Simulation summary

Crystal & Space group & Functional & Remark & Energy of mixing from NbCoSn and NbCoPb in the F-43m structure [meV/atom] \\
\hline
Nb2Co2SnPb & P-4m2 & PW91 & doubtful: it includes the strain energy of another functional's geometry & 1.188 \\